## V on Si's site with added H near the interface of nitrided SiO2 on the polar faces of 4H-SiC, d = 3.1 Å into 4H-SiC, interface 1, 4H-SiC (0001) (Si face)/nitrided SiO2
hybrid DFT (HSE06) results
remark: one site in one model
net spin moment of the cell at charge +2: 0.00 μB